Calculated properties

Within vdW-DF-C09, the (10-11) surface of ilmenite-type ZnSnO3 (R-3) (13.1 Å film) (remark: doubtful: it includes the strain energy of another functional's geometry) is found to have an E_surf of 2.08 J/m^2. Within mBEEF, the LiBaBi (11-20) surface (P6_3/mmc, #194) (12.4 Å thin film) (remark: doubtful: it includes the strain energy of another functional's geometry) is found to have an E_surf of 0.63 J/m^2. Within DFT-LDA, the Li2PbO3 (010) surface (C2/c, #15) (4.6 Å thin film) (remark: doubtful: it includes the strain energy of another functional's geometry) is found to have an E_surf of 1.95 J/m^2. the Ga2O3 (010) surface (Pbcn, #60) (7.5 Å thin film) was studied in TM (remark: doubtful: it includes the strain energy of another functional's geometry), where its E_surf equals 1.78 J/m^2. Within DFT (PBEsol), the YbBr2 (010) surface (Pnnm, #58) (6.8 Å thin film) is found to have an E_surf of 0.27 J/m^2. Within DFT-LDA, the (100) surface of MgAg2SiS4 (I-42m) (11.0 Å film) (remark: doubtful: it includes the strain energy of another functional's geometry) is found to have an E_surf of 0.87 J/m^2. the KP (100) surface (P2_12_12_1, #19) (9.0 Å thin film) was studied in PET-OMAD-S (machine-learned potential), where its E_surf equals 0.41 J/m^2. the BaZn2Bi2 (10-11) surface (P-3m1, #164) (3.6 Å thin film) was studied in r2SCAN meta-GGA, where its E_surf equals 0.33 J/m^2. Within HSE06 hybrid DFT, the (10-10) surface of TaAu5 (P-62m) (12.8 Å film) (remark: doubtful: it includes the strain energy of another functional's geometry) is found to have an E_surf of 1.40 J/m^2. the Y4CuIn (010) surface (P2_1/m, #11) (7.0 Å thin film) was studied in r2SCAN meta-GGA, where its E_surf equals 1.09 J/m^2. Within optPBE-vdW, the CaMg2PBi (11-20) surface (P3m1, #156) (8.9 Å thin film) (remark: doubtful: it includes the strain energy of another functional's geometry) is found to have an E_surf of 0.68 J/m^2. the MoNi2Si2 (100) surface (P4/mbm, #127) (16.8 Å thin film) was studied in HSE06 hybrid DFT (remark: doubtful: it includes the strain energy of another functional's geometry), where its E_surf equals 2.60 J/m^2. the CaIrO3 (0001) surface (R-3, #148) (9.7 Å thin film) was studied in HSE06 hybrid DFT (remark: doubtful: it includes the strain energy of another functional's geometry), where its E_surf equals 0.61 J/m^2. Within r2SCAN+SOC, the (110) surface of TiTe4 (P4/mcc) (13.7 Å film) (remark: doubtful: it includes the strain energy of another functional's geometry) is found to have an E_surf of 0.14 J/m^2. Within r2SCAN meta-GGA, the La2WN4 (010) surface (Fddd, #70) (5.3 Å thin film) is found to have an E_surf of 1.19 J/m^2. the β-RbCO2 (010) surface (16.9 Å thin film) was studied in DFT-LDA (remark: doubtful: it includes the strain energy of another functional's geometry), where its E_surf equals 1.51 J/m^2. Within DFT-LDA, the (001) surface of Y2PbTe4 (C2/m) (6.8 Å film) (remark: doubtful: it includes the strain energy of another functional's geometry) is found to have an E_surf of 0.61 J/m^2. the FeAl (001) surface (Imma, #74) (12.3 Å thin film) was studied in r2SCAN meta-GGA, where its E_surf equals 1.70 J/m^2. the Au2GaSn2 (010) surface (Cmc2_1, #36) (13.0 Å thin film) was studied in HSE06 hybrid DFT (remark: doubtful: it includes the strain energy of another functional's geometry), where its E_surf equals 0.59 J/m^2. the B2 LuCd (110) surface (15.3 Å thin film) was studied in r2SCAN+SOC, where its E_surf equals 1.19 J/m^2. the W3Mo2Ni (010) surface (Amm2, #38) (9.7 Å thin film) was studied in HISS (remark: doubtful: it includes the strain energy of another functional's geometry), where its E_surf equals 3.62 J/m^2. The (100) surface of Hg3Zn2Te5 (I-4m2) (4.5 Å film) was studied in r2SCAN+SOC (remark: doubtful: it includes the strain energy of another functional's geometry), where its E_surf equals 0.17 J/m^2. Within HSE06 hybrid DFT, the Ta3Mo5 (100) surface (I4mm, #107) (9.0 Å thin film) (remark: doubtful: it includes the strain energy of another functional's geometry) is found to have an E_surf of 3.10 J/m^2. the MgAu2Bi (110) surface (P4/mmm, #123) (4.8 Å thin film) was studied in PBEsol+D3 (remark: doubtful: it includes the strain energy of another functional's geometry), where its E_surf equals 1.29 J/m^2. The (10-10) surface of TaNbN2 (P-62m) (5.9 Å film) was studied in HSE06 hybrid DFT (remark: doubtful: it includes the strain energy of another functional's geometry), where its E_surf equals 3.40 J/m^2. Within DFT (PBEsol), the V2CoNi2Si4 (11-20) surface (P3m1, #156) (7.5 Å thin film) is found to have an E_surf of 1.98 J/m^2. Within r2SCAN meta-GGA, the CoNiCu3 (110) surface (I4mm, #107) (7.0 Å thin film) is found to have an E_surf of 2.03 J/m^2. Within HSE06 hybrid DFT, the MgZn2S3 (010) surface (Imm2, #44) (17.4 Å thin film) is found to have an E_surf of 0.46 J/m^2. Within optB88-vdW, the Li2Ba2ZrS5 (010) surface (C2/m, #12) (6.0 Å thin film) (remark: doubtful: it includes the strain energy of another functional's geometry) is found to have an E_surf of 0.90 J/m^2. Within DFT (PBEsol), the MnPd2Ga (100) surface (I4/mmm, #139) (4.0 Å thin film) is found to have an E_surf of 1.64 J/m^2. Within BEEF-vdW, the (001) surface of YZn3 (Pnma) (5.0 Å film) (remark: doubtful: it includes the strain energy of another functional's geometry) is found to have an E_surf of 1.21 J/m^2. Experiment gives Ta (bcc, Im-3m) a mean surface energy of 2.8 J/m². the bcc Ta (311) surface (5.4 Å thin film) was studied in HSE12s (remark: doubtful: it includes the strain energy of another functional's geometry), where its E_surf equals 3.09 J/m^2.